DFT results

According to r2SCAN, Mo5N19Ti15 (space group P4/m) has a formation enthalpy of -1.56 eV per atom.